Calculated properties

[DFT-PBE] Sc2CSe [P3m1, no. 156], (11-20) surface plane, 5.7 Å thick film: ionization potential = 3.66 eV